Calculated properties

With r2SCAN+rVV10, we obtain for a free-standing (110) film of 8 cation layers cut from polar orthorhombic (Pca21) ZrO2 (polar axis c, with 1 NH3 taken up on each face per 37 Å² cell) (remark: not checked against measurements) a separation of cation layers 1 and 2 (layer 1 outermost, mean of the two faces) of 1.480 Å, a separation of cation layers 2 and 3 (layer 1 outermost, mean of the two faces) of 2.118 Å, a separation of cation layers 3 and 4 (layer 1 outermost, mean of the two faces) of 1.569 Å and a separation of cation layers 4 and 5 (layer 1 outermost, mean of the two faces) of 2.074 Å.

Calculations on the reaction BuNH2 → C4H11N* (in which the surface's N-Si bond parts; BuNH2 = butylamine) on amorphous Si$_{3}$N$_{4}$ with 4.3×10¹⁴ cm⁻² NH$_{2}$ and 4.3×10¹⁴ cm⁻² NH (1.16 nm² cell, gas at 10 Pa) with transition-state theory on r2SCAN+rVV10 (remark: this method missed its lab check on sticking probabilities; its edge-sharing tetrahedra may be unusually reactive; one patch of a glass that a learned potential made; the slab has a lower form) yield an Arrhenius activation energy at 250 °C, relative to the adsorbed state of 0.98 eV, a log10 of the first-order pre-exponential factor for reaction of the adsorbed species in s⁻¹ at 250 °C of 13.2, a log10(k/s⁻¹) from the adsorbed state at 250 °C of 3.7 and a log10(forward TOF / s⁻¹) at 250 °C, without the back reaction of -2.8.

Calculations on 1/3[1$\bar{1}$00](0001) slip in Os (space group P6$_{3}$/mmc) (under 2% compressive biaxial strain in the plane) with PBEsol on r2SCAN geometries (remark: not checked against measurements) yield an unstable stacking energy, atoms relaxed only perpendicular to the fault plane of 1310 mJ/m² and a generalized stacking fault energy (GSFE) at the end of the slip path, relaxed only normal to the fault plane of 697 mJ/m².

With B2GP-PLYP-D3(BJ)//ωB97X-D3(BJ), we obtain for the vapor-phase elimination of atomic F from CF$_{2}$ClCF$_{2}$Cl to give CF$_{2}$ClCFCl (parent molecule: 1,2-dichlorotetrafluoroethane) (remark: not checked against measurements) a BDE(0 K) of 4.81 eV.

With rev-vdW-DF2, we obtain for the reaction SiH2OC(CH3)(CHC(CH3)(O))* → SiHOC(CH3)(CHC(CH3)(O))* + H* on Ru/Si-terminated CsCl-type RuSi(110) a length of the breaking Si-H bond in the transition state of 3.49 Å, a ν‡ (magnitude of the imaginary frequency, fixed slab) of 505 cm-1, a Bader charge on the adsorbate in the transition state (net) of -0.76 e and an E$_{ZPE}$(TS) − E$_{ZPE}$(IS) of -0.09 eV.

Calculations on the etch step (*O)2SiF2 + HF(g) → (*O)SiF3 + *OH (HF breaking the Si-O back bond; once the site has reacted with 1 HF) on (101)-oriented SiO$_{2}$ in the alpha-cristobalite phase with 4.9 surface F atoms per nm² (1.63 nm² cell) with HSE06-D3(BJ)//r2SCAN+rVV10 (remark: r2SCAN+rVV10 missed its lab check on barriers) yield an intrinsic activation barrier (referenced to the adsorbed reactants) of 1.15 eV, a saddle-point energy relative to the separated-reactant asymptote of 0.99 eV, a reverse barrier of 1.11 eV and an effective activation energy E$_{a}$,eff (greatest rise from any state to any later state) of 1.15 eV.

With HISS + transition-state theory with r2SCAN prefactors, we obtain for an O vacancy in amorphous In-Ga oxide (In:Ga = 1:2) (180-atom sample no. 1) (remark: a learned potential made the glass; not checked against measurements; a lower path may be missing) a log10 of the defect diffusion coefficient in cm²/s for charge state +2 at 100 °C of -21.6, a log10 of the defect diffusion coefficient in cm²/s for charge state +2 at 200 °C of -17.0, a log10 of the defect diffusion coefficient in cm²/s for charge state +2 at 300 °C of -13.9 and a log10 of the defect diffusion coefficient in cm²/s for charge state +2 at 400 °C of -11.8.

Calculations on a subsurface H interstitial in Al$_{3}$Sc(111) (Al/Sc termination) (the most weakly bound atom of an adsorbed layer of 10.3 H atoms/nm² (9 per cell), with the others left on the surface, most stable site 2.15 to 4.3 Å deep) with BEEF-vdW on rescaled rev-vdW-DF2 geometries (remark: the same calculation in rev-vdW-DF2 missed its lab check on pure metals) yield an energy relative to the adsorbed state H* of 0.76 eV.

With ωB97M-V//ωB97X-D3(BJ), we obtain for gaseous IrCp(PH3)⁺ (cation of: (cyclopentadienyl)(phosphine)iridium) a 2S+1 (ground state) of 2.

With ωB97M-V//ωB97X-D3(BJ), we obtain for the gas-phase dissociative electron attachment e⁻ + FeH(CO)3 → Fe(CO)3⁻ + H (remark: not checked against measurements; a ground state's spin is unsure) a 0 K thermochemical threshold energy of 1.30 eV.

Calculations on the vapor-phase elimination of atomic H from SiH$_{3}$SiH to give Si(SiH$_{3}$) with PBE0-D3(BJ)//ωB97X-D3(BJ) (remark: not checked against measurements) yield a BDE(0 K) of 3.04 eV.

Calculations on Br$_{2}$ on Si(111) whose top Si atoms each carry one H (coverage 0.87 per nm², intact) with r2SCAN+rVV10 (remark: at best metastable, as a reacted form is lower in r2SCAN+rVV10) yield a surface deformation energy of 0.05 eV, an E(adsorbate in adsorbed geometry) − E(relaxed free adsorbate) of 0.03 eV, a ΔE$_{int}$ of the deformed adsorbate and slab of -0.40 eV, an adsorption energy contribution from nonlocal vdW correlation of -0.18 eV, a ZPE change on adsorption of 0.01 eV and a maximum adsorbate vibrational wavenumber (harmonic approximation) of 256 cm-1.

Calculations on MoOCl$_{4}$* → MoOCl$_{3}$* + Cl* on Mo(110) precovered with 6.2 O/nm² (1.12 nm² cell) with harmonic transition-state theory on optB88-vdW//rev-vdW-DF2 (remark: the same calculation in rev-vdW-DF2 missed its lab check on clean surfaces' barriers; no saddle, as the path falls straight to the products; may be too fast, as any rise to the separated fragments isn't counted) yield a common logarithm of the reaction probability per surface collision from the gas phase at 300 °C, layer blocking not included of 0.0.

Calculations on Ag$_\text{Cu}$ in CuAl$_{2}$ (space group I4/mcm) with r2SCAN + defect scattering theory (remark: not checked against measurements) yield a direction-averaged residual resistivity per atomic percent in the dilute limit of 0.623 μΩ cm per at.%, a dilute-limit defect resistivity per at.% for current along a of 0.625 μΩ cm per at.% and a specific residual resistivity along the c axis (dilute limit) of 0.619 μΩ cm per at.%.

With LDA, we obtain for the perovskite modification of SrTiO$_{3}$ ((110) film at -2% biaxial strain, space group Imma, pseudocubic axes a ≤ b, single domain at 0 K and fixed strain) (remark: the same calculation in r2SCAN+rVV10 missed its lab check; functionals disagree over twofold along one direction; functionals disagree on whether it's polar; omits the quantum motion that keeps real SrTiO3 non-polar) an average total (electronic + ionic) dielectric constant of 317, a static dielectric constant perpendicular to the film of 425, a static dielectric constant along a of 420, a total (electronic + ionic) dielectric constant along b of 431 and an ε$_{c}$(0) of 101.

With HSE06 on r2SCAN geometries, we obtain for Cu replacing Cd at the I$_{2}$ fault, (0001) plane, in CdS (space group P6$_{3}$mc) (charge -1) (remark: not checked against measurements) a dopant segregation energy at the site closest to the fault plane, taken from the side of the polar fault with the lower dopant energy, negative values meaning segregation is favored of 0.025 eV and a minimum segregation energy over sites near the planar fault, for the side of the polar fault on which the defect has the lower energy, negative if bound to the fault of 0.002 eV.

Calculations on the gas-phase dissociation SnMe3(NCO) → SnMe2(NCO) + CH3 with PBE0-D3(BJ)//ωB97X-D3(BJ) (remark: not checked against measurements) yield a BDE(0 K) of 2.85 eV.

Calculations on an In atom (neighbours O at 2.06, 2.11, 2.11, 2.17 and 2.20 Å; H at 2.06 Å; nearest metal Zn at 3.17 Å; 2.06 Å from the defect) at interstitial H (charge 0; as H on metal; nearest metals Zn at 1.7 Å, In at 2.1 Å, Ga at 2.7 Å, Zn at 2.8 Å and Ga at 3.0 Å) in amorphous InGaZnO4 (cooled at 270 K/ps) with LAK on r2SCAN geometries (remark: a learned potential made the glass; the structure isn't a minimum in HSE06; the isotropic part lacks core polarization; this form is never the stable one in HSE06) yield an a$_{iso}$(¹¹⁵In) of -212 MHz, a ¹¹⁵In A-tensor principal value (smallest by absolute value) of -188 MHz, a ¹¹⁵In HFCC (intermediate-magnitude principal component) of -221 MHz and a principal ¹¹⁵In hyperfine coupling constant of greatest magnitude of -228 MHz.

With r2SCAN+rVV10, we obtain for a ferroelectric Pca2_1 Hf$_{0.5}$Zr$_{0.5}$O$_{2}$(001) film sandwiched between Mo(110) electrodes under short-circuit conditions (8 cation planes thick, ordered alloy, bcc Mo strained to fit the film, abrupt single-domain model, polarization counted from cubic fluorite, with 1/6 O added for each outermost cation at its top interface, polarized away from the top interface, at the interface that the polarization points toward) (remark: not checked against measurements) an areal density of Hf(film)–Mo(electrode) contacts of 13.9 per nm², a shortest Hf(film)–Mo(electrode) distance of 2.80 Å and a mean interfacial bond length between film Hf and electrode Mo of 3.26 Å.

Calculations on gaseous TiH2Cl⁻ (triplet, anion of: chlorodihydridotitanium) with r2SCAN-D4//ωB97X-D3(BJ) (remark: the singlet is spin-contaminated, so the true gap is probably about twice this) yield an electronic energy of the singlet state with respect to the triplet state of 0.28 eV.

Calculations on a Ti atom (bonded to 4 Cl, and to Ru of the surface) of intact adsorbed TiCl4 on clean Ru(0001) (coverage 0.99 per nm²) with RPBE ΔSCF on r2SCAN+rVV10 geometries (remark: not checked against measurements; less sure for a transition metal in a compound) yield a shift in Ti 2p3/2 core ionisation energy (binding energy plus adsorbate-free surface work function) relative to titanium attached to 4 Cl in TiCl$_{4}$ gas of -5.19 eV.

Calculations on an O atom (bonded to 1 In and 3 Zn; to 2 In and 2 Zn without the defect; 3.17 Å from the defect) at an O vacancy holding one H (charge -1; as H on metal; the missing O was bonded to 1 In and 3 Zn; nearest metals Zn at 2.0 Å, Zn at 2.1 Å, Zn at 2.4 Å, In at 2.5 Å and Zn at 3.1 Å) in non-crystalline In-Zn oxide of metal composition In:Zn = 1:3 with r2SCAN (remark: such values missed their lab check; a learned potential made the glass; it may ionize in a larger cell; metals trap two of the electrons, and in HSE06 such forms are almost never as stable as charge +1; includes a lasting rearrangement of the glass) yield a ¹⁷O quadrupolar coupling constant C_Q of 2.43 MHz and a η (EFG) of 0.80.

Calculations on dissociative electron attachment to gas-phase TeH(SiH$_{3}$) forming SiH$_{3}$⁻ and TeH with CCSD(T)//ωB97X-D3(BJ) (remark: not checked against measurements) yield a 0 K thermochemical threshold energy of 1.21 eV.

With RPBE, we obtain for Cl substituting for Si at the metastable form of the coincidence interface of tetragonal MoSi2(110) with O-terminated α-quartz SiO2(0001) (one solute atom per 1.59 nm², matched at 9:7 surface cells, rotated by 19°, SiO2 strained by 4.4% and 4%) (remark: the same calculation in r2SCAN missed its lab check; an idealized interface, with no sites tried inside the SiO2; the partner has distorted; the clean interface may be only metastable; the conductor would break within itself first; the fracture surfaces are metastable; the bare oxygen-rich face may have a lower form) a change in Griffith work of interfacial separation per solute atom (Rice-Wang, negative if embrittling), solute on the MoSi$_{2}$ fracture surface of -2.31 eV.

Calculations on acid hydrolysis of the Si–N bond in the silicon nitride cluster model Si(NH2)3-NHSi(OH)3 by H3O⁺ in aqueous solution (3 extra explicit H2O, [etchant] = 1 M, associative pathway) with ωB97M-V/C-PCM//B3LYP-D4 (remark: this method missed its lab check) yield a ΔG$_{RC}$ relative to isolated reactants (T = 25 °C) of -32.6 kJ mol⁻¹, a G$_{rel}$ of the 1st TS (forming Si–O bond, 25 °C, zero at separated reactants) of -13.7 kJ mol⁻¹, a free-energy difference at 25 °C (first intermediate, an adduct, minus separated reactants) of -25.5 kJ mol⁻¹, a ΔG of the second intermediate vs. separated reactants (adduct, 25 °C) of -9.7 kJ mol⁻¹, a Gibbs free energy of TS3 (2 H transfers) relative to the separated reactants at 25 °C of -5.2 kJ mol⁻¹ and a Gibbs energy ΔG at 25 °C of the third intermediate (an adduct) referenced to infinitely separated reactants of -87.6 kJ mol⁻¹.

Calculations on the reaction AsH3(g) → AsH2* + H* (dissociative adsorption; AsH2 goes to the Si atom and H to the Sb atom) at the two atoms of one dimer (bare Si and bare Sb) on bare silicon (001) wafer surface, 2×1 reconstructed (2.36 nm² cell) with RPBE//r2SCAN+rVV10 (remark: r2SCAN+rVV10 missed its lab check on barriers; a barrierless path may exist; a lower path may exist) yield a ΔE$_{TS}$ with reactants at infinite separation as reference of 0.75 eV and a reverse barrier of 0.95 eV.

Calculations on an O atom (bonded to 3 Ga and 1 Zn; 3.63 Å from the defect) at interstitial H (charge +1; as a hydroxyl; nearest metals Zn at 2.2 Å, Zn at 2.4 Å, Zn at 2.5 Å, Ga at 2.7 Å and Zn at 2.9 Å) in non-crystalline Ga-Zn oxide of metal composition Ga:Zn = 2:1 with r2SCAN (remark: such values missed their lab check; a learned potential made the glass) yield a ¹⁷O quadrupolar coupling constant C_Q of -3.37 MHz and a η (EFG) of 0.75.

With r2SCAN, we obtain for B$_\text{Si}$ in sinoite (Si$_{2}$N$_{2}$O) (in its lowest form at each charge) (remark: one charge would lose its carrier to a band; not checked against measurements) an E(+/0) - E$_{VBM}$ of -0.18 eV, a shift per unit pressure of the (+1/0) defect level measured from the valence band edge, E$_{T}$ − E$_{V}$ of 13 meV/GPa and a pressure coefficient of E$_{C}$ − ε(+1/0) of 54 meV/GPa.

With rev-vdW-DF2//r2SCAN+rVV10, we obtain for the reaction N-H* + Ru(EtCp)2 → N-Ru(EtCp)* + EtCpH (Ru(EtCp)2 = bis(ethylcyclopentadienyl)ruthenium) on TiN(111), with a full layer of NH in the places of the next N (0.93 nm² cell) (remark: not checked against measurements) a reaction energy from the separated reactants to the separated products of 0.70 eV.

Calculations on a surface Hf atom (bonded to 6 O, and to Cl of the adsorbate; 3.2 Å below the adsorbate-free surface's top heavy atom) beside reacted SiCl4 (split into Cl3Si (on O) and Cl (on Hf)) on amorphous HfO$_{2}$ surface with OH at an areal density of 6.7 nm⁻² (coverage 0.84 per nm²) with HSE06 ΔSCF on r2SCAN+rVV10 geometries (remark: its lab check passed, but had no case like this; one small patch, and a learned potential made the glass; other products may be lower; less sure for a transition metal in a compound) yield a Hf 4f7/2 binding energy shift relative to the substrate peak of 0.35 eV.

With ωB97M-V/SMD//B3LYP-D4, we obtain for the aqueous oxidation of the Si-H bond of Si(NH2)3-H (a cluster model of hydrogen-rich nitride or polysilazane) by H2O2 (3 further explicit waters, etchant at 1 mol/L, multistep oxidation) (remark: this method missed its lab check; probably overstates the barrier, as another protonated group would leave first) a ΔG‡(25 °C, largest rise from reactants or any earlier minimum) of 65.8 kJ mol⁻¹ and a log10 of the reaction rate per bond in 1/s from the Eyring equation at 25 °C with 1 M etchant of 1.3.

With r2SCAN with spin–orbit coupling + Boltzmann transport with a constant relaxation time, we obtain for BaRh$_{2}$Ge$_{2}$ (space group I4/mmm) (r2SCAN structure) (remark: the same calculation in r2SCAN missed its lab check on Hall coefficients for a constant mean free path; the mean Hall coefficient's sign depends on the scattering that is assumed) an ordinary Hall coefficient for B ∥ a and ω$_{cτ}$ ≪ 1 at 295 K (R$_{H}$ < 0 for electrons) of 10.6 ×10⁻¹⁰ m³/C, an initial slope dρ_H/dB of the ordinary Hall resistivity at 295 K for B ∥ c (negative if electron-like) of -12.5 ×10⁻¹⁰ m³/C and an ordinary Hall effect (OHE) coefficient averaged over orientations at 295 K (weak field, negative for electrons) of 2.90 ×10⁻¹⁰ m³/C.